Calculated properties

Compound; Space group; System; Theory; Density of states within about 0.2 eV of the Fermi level [states/eV per atom]; Mean Fermi velocity [10⁵ m/s]; Energy relative to the unstrained cell [meV/atom]; Uniaxial stress, positive in tension [GPa]
tetragonal In1 Ni1 Pd1 Sn1; P4mm; -3.6% uniaxial strain along [001], other dimensions held; PBEsol; 0.358; 6.801; 17.30; -9.435